Computed values

PBEsol predicts that ZrNi2Ge2 (#129) has an incompressibility of 164 GPa.

r²SCAN+rVV10 predicts that the neutral arsenic vacancy (next to 4 Sc and 2 Ti) in TiSc4As5 (#87) (relative to the pure elements, supercell of 40 atoms) has a formation energy E_f of 3.34 eV.

r²SCAN+SOC gives the (110) surface of Ta5Mo3 (P4/mmm) (11.4 Å film) a near-Fermi-level density of states (DOS, window half-width ≈ 0.2 eV) of 0.729 states/eV per atom.

r2SCAN predicts that a zinc-for-magnesium substitution in Sn2BeMgP4 (#82) (substitution level 1/4) has a unit-cell edge length a of 5.590 Å, a unit-cell edge length c of 11.27 Å, an average of the 4 shortest interatomic distances from the doping site of 2.392 Å and a relative change in volume per atom of -1.262 %.

PBEsol gives a vanadium-for-molybdenum substitution (site 4 of 5) in ordered TaW0.5Mo2.5N4 (#156) (6.67% V doping) a near-Fermi-level density of states (DOS, window half-width ≈ 0.4 eV) of 0.355 states/eV per atom.

PBEsol predicts that H2MgHgO2F2 (Pm) has a conduction-band effective mass of 0.42 m_0.

WC gives the (11-20) surface of K4BeP2 (R-3m) (5.5 Å film) a computed band gap of 0.34 eV.

optPBE-vdW gives a silicon-for-gallium substitution (site 1 of 2) in AlGaInP3 (#6) (substitution level 1/4) a computed max. energy gap near E_F of 0.896 eV and a computed HOMO-LUMO gap of 0.000 eV.

SevenNet-l3i5 (machine-learned potential) predicts that the (100) surface of LiSr2RuO6 (I4/m) (10.9 Å film) has an E_surf of 0.62 J/m².

r2SCAN gives TiMo2 (Fd-3m) a unit-cell edge length a of 7.383 Å.

LDA predicts that the Ni4YSb2(100) surface (#136) (t_film = 11.1 Å) has a near-Fermi-level density of states (DOS, window half-width ≈ 0.2 eV) of 0.913 states/eV per atom.

r²SCAN+rVV10 gives the (10-10) surface of Sc4Rh2CuZn (R-3m) (5.3 Å film) a workfunction of 3.48 eV.